{"compound": "rutile-type silicon dioxide", "method": "SevenNet-l3i5+D3(BJ) (machine-learned potential)", "formation energy [eV per atom]": -2.73, "expt.": "formation enthalpy = -874.4 kJ/mol (stishovite, 298 K)"}